Computed values

H-terminated Ge(100)-(2×1), one H per surface dimer atom, Mo(CO)6 adsorbed, 1.28 nm² periodic slab, gas held at 10 Pa / transition-state theory on r²SCAN+rVV10 (remark: not checked against measurements) / log10 of the equilibrium fractional coverage by the intact molecule at 250 °C, ignoring reactions -9.2
AlN(0001), with NH2 on three in four of the top Al atoms and NH3 on the rest, carrying the product of N-H* + Ru(dmpd)2 → N-Ru(dmpd)* + Hdmpd, H2 adsorbed, 1.00 nm² periodic slab, gas held at 10 Pa / transition-state theory on optB88-vdW//r²SCAN+rVV10 (remark: not checked against measurements; the polar slab has an unscreened field; the precursor's own reaction is doubtful; the reference surface relaxed to a lower form) / log10 of the equilibrium fractional coverage by the intact molecule at 250 °C, ignoring reactions -6.4
amorphous HfO$_2$ with 6.7 OH/nm², tetrakis(ethylmethylamido)hafnium adsorbed on a full inhibitor layer of ethanol (bound by EtOH + OH* → C2H5O* + H2O; 5.9 per nm²), less one molecule per cell,, 1.19 nm² periodic slab, gas held at 10 Pa / transition-state theory on ωB97M-V//r²SCAN+rVV10 (remark: not checked against measurements; crowded by its periodic images; one patch of a glass that a learned potential made; with estimated vibrations) / log10 of the equilibrium fractional coverage by the intact molecule at 250 °C, ignoring reactions -6.5
(2×1)-O/W(110) with 1/2 ML of O at 3-fold sites, tetrakis(dimethylamido)hafnium adsorbed on a full inhibitor layer of (dimethylamino)trimethylsilane (bound by SiMe3(NMe2) → SiC3H9* + C2H6N*; 1.2 per nm²), less one molecule per cell,, 1.70 nm² periodic slab, gas held at 10 Pa / transition-state theory on r²SCAN+rVV10 (remark: not checked against measurements; with estimated vibrations) / log10 of the equilibrium fractional coverage by the intact molecule at 250 °C, ignoring reactions 0.0
TiN (100), bare, Mo(CO)6 adsorbed on a full inhibitor layer of 1,3-dimethylimidazol-2-ylidene (bound by IMe → C5H7N2* + ½ H2; 3.4 per nm²), 1.78 nm² periodic slab, gas held at 10 Pa / transition-state theory on optB88-vdW//r²SCAN+rVV10 (remark: not checked against measurements; its electronic state is in doubt; the adsorbed precursor is ionized, so this holds only at about one per cell; with estimated vibrations) / log10 of the equilibrium fractional coverage by the intact molecule at 250 °C, ignoring reactions -3.6
clean (10$\bar{1}$0) facet of Ru, tetrakis(dimethylamido)hafnium adsorbed on a full inhibitor layer of (dimethylamino)trimethylsilane (bound by SiMe3(NMe2) → SiC5H14N* + ½ H2; 2.2 per nm²), 0.92 nm² periodic slab, gas held at 10 Pa / transition-state theory on rev-vdW-DF2//r²SCAN+rVV10 (remark: not checked against measurements; crowded by its periodic images; its electronic state is in doubt; r2SCAN+rVV10's magnetism here may be an artefact; the inhibitors move aside, over an unknown barrier; with estimated vibrations) / log10 of the equilibrium fractional coverage by the intact molecule at 250 °C, ignoring reactions -7.2
amorphous Al2O3 with 7.2 OH per nm², bis(acetylacetonato)dioxomolybdenum adsorbed on a full inhibitor layer of acetylacetone (enol) (bound by Hacac + OH* → C5H7O2* + H2O; 3.6 per nm²), 1.11 nm² cell, gas at 10 Pa / transition-state theory on optB88-vdW//r²SCAN+rVV10 (remark: not checked against measurements; crowded by its periodic images; one patch of a glass that a learned potential made; the slab has a lower form; with estimated vibrations) / log10 of the equilibrium fractional coverage by the intact molecule at 250 °C, ignoring reactions -5.4
low-cristobalite SiO$_2$(101) carrying 4.9 surface-bound Cl per nm², MoOCl4 adsorbed, 1.63 nm² periodic slab, gas held at 10 Pa / transition-state theory on optB88-vdW//r²SCAN+rVV10 (remark: not checked against measurements) / log10 of the equilibrium fractional coverage by the intact molecule at 250 °C, ignoring reactions -7.9